{"formula": "the gas-phase dissociation Sn(nBu)Cl2⁺ → Sn(nBu)Cl + Cl⁺", "xc": "ωB97M-V//ωB97X-D3(BJ)", "remark": "not checked against measurements", "dissociation energy at 0 K [eV]": 8.27}
{"formula": "O vacancy near the amorphous Al2O3/amorphous In3GaZn2O8 interface", "case": "2.6 Å deep in the a-In3GaZn2O8 layer measured from interface 1, bonded to 3 In and 1 Zn", "xc": "TASK", "remark": "one site in one model; the glass itself may hold the carrier; the defect moves or rebonds away from this site; a lower structure may be missing; the same calculation in HSE06 missed its lab check", "transition level above valence band of amorphous In3GaZn2O8 (+2/0) [eV]": 1.30}
{"formula": "O vacancy in a stack of orthorhombic Hf0.5Zr0.5O2 between W(001) electrodes", "case": "4.0 Å from the surface atomic plane of the electrode at interface 2, on an orthorhombic Hf0.5Zr0.5O2 site coordinated to 1 Hf and 2 Zr, areal concentration 7.5×10¹³ cm⁻²", "xc": "LAK", "remark": "one site in one model; only its sign was checked against measurements", "shift of the electron barrier (positive if the effective work function rises) [eV]": -0.04}
{"formula": "CH2C(CH2)NH2_ads → CH2C(CH2)NH_ads + H_ads on silicon-terminated CoSi2(111)", "xc": "harmonic transition-state theory on optB88-vdW//rev-vdW-DF2", "remark": "the same calculation in rev-vdW-DF2 missed its lab check on barriers", "log10 of the forward rate constant in s⁻¹ (200 °C)": 4.6, "log10 of the forward rate constant in s⁻¹ (300 °C)": 6.0, "log10 of the forward rate constant in s⁻¹ (400 °C)": 7.1, "log10 of the backward rate constant in s⁻¹ (300 °C, per site at unit coverages)": 4.0}
{"formula": "amorphous HfO2 with 6.7×10¹⁴ OH/cm²", "case": "methoxo(methyl)bis(methylcyclopentadienyl)hafnium adsorbed, 1.19 nm² supercell", "xc": "transition-state theory on HSE06-D3(BJ)//r2SCAN+rVV10", "remark": "not checked against measurements; one patch of a glass that a learned potential made", "Arrhenius activation energy of molecular desorption (250 °C) [eV]": 1.76, "log10 of the rate constant of molecular desorption in s⁻¹ (150 °C)": -1.7, "log10 of the rate constant of molecular desorption in s⁻¹ (250 °C)": 2.4, "log10 of the rate constant of molecular desorption in s⁻¹ (350 °C)": 5.1, "log10 of the rate constant of molecular desorption in s⁻¹ (450 °C)": 7.0}
{"formula": "monoclinic ZrO2", "sg": "P21/c", "case": "Cl on O's site, charge 0, spin 1/2, on the O site with 3 Zr at a mean 2.09 Å, about C1 symmetry, nucleus: Zr with 7 O at 2.03 to 2.32 Å, 4.02 Å from the atom with the most spin", "xc": "r2SCAN on HSE06 geometries", "net spin on the atom (in its Voronoi cell) [electrons]": 0.029}
{"formula": "RhAl", "sg": "Pm-3m, #221", "case": "Nb substituting for Rh at the (110) antiphase boundary, displacement vector 1/2[1-11], after lateral displacement from the ideal structure", "xc": "RPBE on r2SCAN geometries", "remark": "not checked against measurements; the guest's magnetic state differs between sites", "segregation energy (on the site nearest the fault plane, negative if bound) [eV]": -0.579}
{"formula": "adsorbed MoOCl4 on silicon-terminated MoSi2(10-11) (hexagonal polymorph)", "xc": "r2SCAN+rVV10//rev-vdW-DF2", "remark": "the same calculation in rev-vdW-DF2 missed its lab check on binding energies", "harmonic free energy of adsorption at 10 Pa (200 °C) [eV]": -2.39, "harmonic free energy of adsorption at 10 Pa (300 °C) [eV]": -2.10, "harmonic free energy of adsorption at 10 Pa (400 °C) [eV]": -1.82}
{"formula": "clean Ta-terminated θ-TaN(0001) surface with an adsorbed Co_3 cluster", "case": "most stable cluster geometry obtained, surface reaction not included", "xc": "DFT (PBEsol)", "remark": "the same calculation in r2SCAN+rVV10 missed its lab check; its magnetic state differs between methods", "binding energy per atom against isolated adatoms (positive if bound) [eV]": 0.00, "energy to detach one atom as an isolated adatom [eV]": 0.06, "energy per atom relative to the bulk metal [eV]": 0.15, "binding energy per atom against free atoms (positive if bound) [eV]": 5.67}
{"formula": "nitrogen vacancy in an O-rich TiN(001)/a-SiO2/TiN(001) stack (1.7 additional O per nm²)", "case": "electrode side of interface 1, 4.2 Å from the interface, 6 Ti neighbours, 8.6×10¹³ /cm²", "xc": "LAK", "remark": "one site in one model; not checked against measurements", "formation energy at the electrode's Fermi level (against N2 molecules) [eV]": 2.97}
{"formula": "the product complex of the gas-phase abstraction WBr5 + SiH3 → WBr4 + SiH3Br", "case": "triplet", "xc": "r2SCAN-D4//ωB97X-D3(BJ)", "remark": "not checked against measurements; strong spin-orbit coupling is left out", "enthalpy at 298 K relative to the separated reactants [kJ/mol]": -194.6}
{"formula": "AlN", "sg": "P63mc", "case": "wurtzite structure, in uniaxial strain normal to (10-10), lateral lattice held", "xc": "DFT (PBEsol)", "true tensile stress (at 18% tensile strain) [GPa]": 44.6, "true tensile stress (at 21% tensile strain) [GPa]": 43.6}